At the PBEsol+D3 level, ordered SnS0.5Se1.5 (Pm, No. 6) shows a computed smallest direct gap of 0.650 eV. In experiments on bulk CuInTe2 (chalcopyrite, I-42d), the band gap is 0.98 eV. At the hybrid DFT (HSE06) level, the (110) copper indium telluride surface (I-42d, No. 122) (4.4 Å thick) shows a computed smallest direct gap of 1.792 eV. At the DFT (r2SCAN) level, the (010) C4PdPtRb4 surface (C2/m, No. 12) (10.7 Å thick) shows a computed smallest direct gap of 1.186 eV. According to HSEsol, the (100) surface of BiCuSeO (P4/nmm) (4.0 Å film) has a computed smallest direct gap of 1.264 eV.